[r2SCAN+D3(BJ)] BaAs2H8 (C2/m, monoclinic): average distance from the H site to the atoms in its nearest-neighbour shell = 1.741 Å